Simulation summary

| formula | space group | case | functional | remark | result |
|---|---|---|---|---|---|
| LaAg8Zn4 | #12 | neutral interstitial carbon atom, 26-atom simulation cell | DFT-r2SCAN | - | largest shift of a host atom 0.166 Å |
| orthorhombic PtSi | Pnma | - | rev-vdW-DF2 | - | density of states within about 0.4 eV of the Fermi level 0.253 states/eV per atom |
| SnPt2O6 | #12 | - | GW (G₀W₀@PBEsol) | - | calculated smallest direct gap 3.216 eV |
| Pt3In2 | #194 | sodium incorporated on the indium sublattice (site 2 of 3), 1 out of 16 | DFT-PBEsol | doubtful | substitution energy 1.7 eV |
| RuWNiCuAl4 | Fmm2 | - | vdW-DF | doubtful: it includes the strain energy of another functional's geometry | energy of mixing from Ru2NiCuAl4 and W2NiCuAl4 in the Pmmm structure 16.46 meV/atom |
| RhPt2Al3 | #123 | (110) facet, film 10.3 angstroms in thickness | DFT-r2SCAN | - | mean distance to the nearest neighbour 2.567 Å; distance between the film's outermost nuclei 8.468 Å; shortest distance between two atoms 2.491 Å |
| C54 TiSi2 | Fddd | Fe substituting for Ti, 1 in 12 | r²SCAN+SOC | - | density of states within about 0.4 eV of the Fermi level 0.339 states/eV per atom |
| GaAl2P3 | #157 | (10-10) facet, film 17.3 angstroms in thickness | DFT-r2SCAN | - | ionization potential 5.8 eV |